{"formula": "amorphous In-Ga-Zn oxide (In:Ga:Zn = 2:2:1)", "case": "O atom (bonded to 2 In, 1 Ga and 1 Zn at 1.86 to 2.50 Å), defect-free, quenched sample 8", "xc": "DFT (r2SCAN)", "remark": "such values missed their lab check; a learned potential made the glass", "¹⁷O C_Q [MHz]": 5.83, "electric-field-gradient (EFG) asymmetry η": 0.51}
{"formula": "bare wurtzite ZnO(10-10)", "case": "ordered monolayer of the phosphonic acid C4H11O3P (R-PO(OH)2 → RPO3H* + H*, R = butyl, H* on a surface anion), 2.98 molecules per nm², 1 per cell", "xc": "rev-vdW-DF2", "remark": "not checked against measurements", "monolayer formation energy per molecule from the uncoated substrate and the vapor (negative values favorable) [eV]": -3.53, "energy change per unit area on reaction of the gas with the uncoated surface (negative if energy is released) [eV/nm²]": -10.5}
{"formula": "SiO₂ on polar-face GaN", "case": "Ga atom (bonded to 4 N at 1.89 to 2.20 Å; 2.0 Å from the defect's centre; 3.2 Å into the GaN from the interface at the N face (000-1) of GaN) at interstitial H (charge +1; 5.2 Å into the GaN from the interface at the N face (000-1) of GaN) in a stack", "xc": "hybrid DFT (HSE06)", "remark": "one small model of the interface", "IAO-derived net atomic charge q(Ga) in the ground state [e]": 0.86}
{"formula": "initially bare TiN(100), after replacing 1.4 N per nm² by O", "case": "reaction N(surface) + 1/2 O2(g) → O(surface) + 1/2 N2(g), 0.71 nm² cell", "xc": "RPBE//r²SCAN+rVV10", "remark": "not checked against measurements", "mean ΔE_rxn from zero up to this coverage [eV]": -2.09}
{"formula": "the reaction cyclo[C(CHCH)CHCHCHCH]* → cyclo[C(CCH)CHCHCHCH]* + H* on Mo(110)", "xc": "RPBE//rev-vdW-DF2", "forward activation barrier from the adsorbed reactant [eV]": 0.63}
{"formula": "amorphous SiO₂ bearing 4.1 OH groups per square nanometer", "case": "F atom (in a molecule with no bond to the surface; bonded to C; F-C 1.31 Å; one of 4 alike) of intact adsorbed hexafluorobutadiene, coverage 0.69 per nm²", "xc": "r²SCAN ΔSCF on r²SCAN+rVV10 geometries", "remark": "not checked against measurements; one small patch, and a learned potential made the glass; the surface is metastable, as it has a lower form", "F 1s CLS (ref. F bonded to C in C₄F₆ gas, heavy-neighbour distance 1.31 Å) [eV]": -0.80, "initial-state part of the F 1s shift (relative to F bonded to C in gaseous C4F6, 1.31 Å from its heavy neighbour) [eV]": 0.03, "final-state (screening) part of the F 1s shift (relative to F bonded to C in gaseous C4F6, 1.31 Å from its heavy neighbour) [eV]": -0.83}
{"formula": "HF-induced splitting of GeH₂(OH)-TeGeH₃ (GeTe model cluster) at its Ge–Te bond under aqueous conditions", "case": "3 further explicit waters, etchant at 1 mol/L, an alternative to the lowest path found, associative path", "xc": "PBE0-D3(BJ)/SMD//B3LYP-D4", "remark": "this method missed its lab check", "overall free-energy barrier ΔG‡ (25 °C, largest climb from the reactants or any earlier minimum) [kJ mol⁻¹]": 65.7}
{"formula": "magnesium monoxide", "sg": "Fm3̄m, No. 225", "case": "K in an interstitial position", "xc": "r²SCAN with HSE06 band edges", "remark": "a lower state may be missing", "upper limit of the stable charge-state range [e]": 1, "lowest thermodynamically stable charge state [e]": 0.00}
{"formula": "shorted metal-ferroelectric-metal structure of Pca2_1 Hf₀.₅Zr₀.₅O₂(001) with Mo(110) as top and bottom electrodes", "case": "8 cation planes thick, ordered alloy, bcc Mo strained to fit the film, abrupt single-domain model, polarization counted from cubic fluorite, with Ti in place of all the outermost cations at its top interface", "xc": "PBEsol on r²SCAN+rVV10 geometries", "remark": "not checked against measurements; such voltages were far off in lab checks, mostly with the wrong sign", "top-minus-bottom electron barrier asymmetry at D = 0, expressed as a voltage [V]": 0.00}
{"formula": "surface step NiO(acac)* → NiO* + acac* on the Ni(111) surface", "case": "acac: acetylacetonate", "xc": "rev-vdW-DF2", "remark": "this method missed its lab check; the saddle has no imaginary mode on a rigid slab; DFT didn't follow the whole path", "forward activation barrier from the adsorbed reactant [eV]": 0.80}
{"formula": "reaction Al(N(CH3)2)2(Me-amd)* → Al(N(CH3)2)2* + Me-amd* on Al-terminated RuAl(100)", "case": "Me-amd: N,N'-dimethylacetamidinate", "xc": "rev-vdW-DF2", "remark": "this method missed its lab check; the saddle is mainly another motion than the bond's breaking", "forward activation barrier from the adsorbed reactant [eV]": 0.79, "transition-state energy relative to the gas-phase reactant [eV]": -2.10}
{"formula": "indium gallium zinc oxide", "sg": "P2/m, No. 10", "case": "Sn on the In site paired with the In vacancy, Ga and Zn ordered in rows, charge -1, spin 1/2, on the In site with 6 O at a mean 2.19 Å and the In site with 6 O at a mean 2.19 Å, about C1 symmetry, nucleus: O with 1 Zn at 2.02 Å and 2 In at 2.23 Å, with the most spin", "xc": "hybrid DFT (HSE06)", "spin-up minus spin-down p occupation in the atom's PAW sphere [electrons]": 0.724}
{"formula": "gaseous MgBr⁺", "case": "singlet, cation of: magnesium monobromide", "xc": "ωB97X-D3(BJ)", "Mg-Br internuclear distance [angstrom]": 2.242}
{"formula": "a free-standing (001) film of 6 cation layers cut from monoclinic (P21/c) Hf0.5Zr0.5O2", "case": "Hf and Zr in alternate planes, with 1 × (O added as a peroxide) on each face per 27 Å² cell", "xc": "HSE06 on r²SCAN+rVV10 geometries", "remark": "not checked against measurements; the k-mesh can miss a band edge", "EA (bulk band edge, higher-vacuum-level surface) [eV]": 3.20, "electron affinity from the bulk CBM at the surface with the lower vacuum level [eV]": 2.86}
{"formula": "hafnium(IV) oxide", "sg": "Pca2₁, No. 29", "case": "O vacancy, on the O site with 4 Hf neighbours at a mean 2.18 Å, net spin 0 μB at charge +2 and 1 μB at charge +1, in a metastable form at charge +1", "xc": "hybrid DFT (HSE06)", "remark": "such energies were too low in their lab check", "classical (Franck-Condon) emission energy for radiative electron capture at charge +2 [eV]": 0.85, "vertical excitation energy from the defect level to the CBM, initial charge state +1 [eV]": 3.73, "vertical emission energy for radiative capture of a hole by the defect in charge state +1 [eV]": 2.36, "E_abs for hole photoemission to the valence band from q = +2 (vertical) [eV]": 5.24}
{"formula": "AlH(CH3)2 adsorbed on Al/Rh-terminated RhAl(110)", "xc": "rev-vdW-DF2", "remark": "this method missed its lab check on binding energies; a bond is so stretched that an adsorbate may be little more than its pieces", "adsorption free energy in the harmonic approximation at 200 °C and 10 Pa [eV]": -1.16, "adsorption free energy in the harmonic approximation at 300 °C and 10 Pa [eV]": -0.91, "adsorption free energy in the harmonic approximation at 400 °C and 10 Pa [eV]": -0.66}